{"compound": "Li3MoO3F3", "space_group": "R3", "system": "+2% biaxial strain in the (0001) plane, other dimensions held", "method": "GGA-PBEsol", "strain energy per atom [meV/atom]": 3.748, "mean in-plane normal stress in the tension-positive convention [GPa]": 2.808}
{"compound": "trigonal Se", "space_group": "No. 152", "system": "-3% biaxial strain in the (10-10) plane", "method": "r2SCAN+D4", "strain energy per atom [meV/atom]": 6.920, "mean in-plane normal stress in the tension-positive convention [GPa]": -1.289}
{"compound": "Al4P2AsSb", "space_group": "Amm2", "system": "+0.75% biaxial strain in the (001) plane", "method": "N12", "strain energy per atom [meV/atom]": 0.869, "mean in-plane normal stress in the tension-positive convention [GPa]": 0.873}
{"compound": "Cu2HgSe4Si", "space_group": "No. 121", "system": "-1.5% biaxial strain in the (001) plane", "method": "r²SCAN", "strain energy per atom [meV/atom]": 2.332, "mean in-plane normal stress in the tension-positive convention [GPa]": -1.126}